Q: What does r2SCAN give for CsTlS2O8 (#147) (remark: without LO-TO splitting)?
A: The highest zone-center phonon is 1252 cm-1.